Computed values

Compound, Symmetry, System, Functional, Remark, Result
SnZnSeTe, P63mc, -, rVV10, -, ΔHf -0.34 eV atom⁻¹
hexagonal CN4Ta3V2, P-6m2, -, optB88-vdW, -, density of states within about 0.4 eV of the Fermi energy 0.419 states/eV per atom
tetragonal CuLiO4Sr2, P4/mmm, -, HISS, -, computed largest gap near EF 2.501 eV; computed occupied-unoccupied gap 2.501 eV
TaNbMo2, P4/mmm, "Hf substituting for Ta, 1 in 8", r2SCAN, -, a-axis length 3.222 Å; lattice constant c 6.446 Å; average bond length at the dopant site (8 nearest neighbors) 2.822 Å; ΔV_atom/V_atom 0.436 %
monoclinic Hf2Te(100) surface, C2/m, 22.6 Å thick film, PBEsol, -, density of states within about 0.2 eV of the Fermi energy 0.768 states/eV per atom
rhombohedral AmSb, R-3m, "Y_Am, 1 out of 14", PBEsol, doubtful, density of states within about 0.4 eV of the Fermi energy 2.150 states/eV per atom
hexagonal BRh6Sn4, P6_3/mmc, "neutral Va_Sn (site 1 of 3), 44 atoms per supercell", r2SCAN, -, density of states within about 0.4 eV of the Fermi energy 0.413 states/eV per atom
wolframite-type MgMoO4, -, "P_O (next to 1 Mg and 2 Mo), with 6.25% phosphorus", BLYP, -, total spin moment ms of the cell 1 μB; largest local spin magnetic moment μ_spin 0.650 μB
monoclinic Ag6MgPd2(001) surface, C2/m, 6.0 Å thick film, PBEsol, -, surface energy per unit area 1.30 J/m^2
trigonal Te6Zr5, P-3m1, "Nb_Zr (site 1 of 4), 1 out of 15", MS1, doubtful: it includes the strain energy of another functional's geometry, substitution energy 1.60 eV
tetragonal AuCoSn4, P4/mmm, -, HSE06, doubtful: it includes the strain energy of another functional's geometry, ΔHf 0.06 eV atom⁻¹
tetragonal AlCuNi, I4mm, "neutral N_i, 27-atom supercell, elemental reference states", PET-MAD-S 1.6 (machine-learned potential), -, ΔEf 1.41 eV
orthorhombic Bi4OS3Te2, C222, -, SevenNet-l3i5 (machine-learned potential), -, average volume per atom 26.1 Å3/atom
monoclinic InS4Sc6, P2_1/m, "neutral In_S (site 2 of 2), 44 atoms per supercell", HSE06, -, density of states within about 0.4 eV of the Fermi energy 0.413 states/eV per atom
rhombohedral Te2V, R3m, -, rev-vdW-DF2, -, ΔHf -0.30 eV atom⁻¹
monoclinic Cd3Hg2S2Te3, Cm, -, PET-OMat-S (machine-learned potential), -, Hill shear modulus 14.17 GPa; Young's modulus E in the Hill approximation 37.89 GPa; isotropic Poisson ratio (VRH) 0.337; vL (polycrystal) 3.068 km s⁻¹; polycrystalline transverse sound velocity 1.523 km s⁻¹; Debye temperature from elastic wave velocities 159.9 K
monoclinic Ca3Pt4Si2(010) surface, C2/m, 6.4 Å thick film, HSE06, -, workfunction 3.19 eV
orthorhombic AgNbRb2S4(010) surface, Fddd, 10.1 Å thick film, HSE06, -, computed minimum direct energy gap 2.402 eV
monoclinic AgCdInSe3(010) surface, Cm, 6.4 Å thick film, vdW-DF3-opt2, -, computed band-gap energy 1.00 eV
tetragonal BeTe4Zn3, I-42m, -, mTASK, -, computed largest gap near EF 3.037 eV; computed occupied-unoccupied gap 3.037 eV
monoclinic AtCl5La2, Pm, "neutral Va_Cl (site 5 of 5), 32 atoms per supercell", PBEsol, -, total spin moment ms of the cell 1 μB; largest local spin magnetic moment μ_spin 0.134 μB
orthorhombic CoNiRuV, Pmmm, "neutral Va_Ni, 32 atoms per supercell", r2SCAN, doubtful, average outward displacement of the defect's nearest neighbors -0.025 Å; largest displacement of a host atom 0.045 Å
cubic Cl6Cs2KRh, Fm-3m, -, HSE06, -, computed minimum direct energy gap 3.448 eV; harmonic mean of the directional hole effective masses 4.087 m₀
tetragonal Na2O4RbSb(100) surface, I-42m, 8.9 Å thick film, r2SCAN, -, VBM depth below vacuum 6.54 eV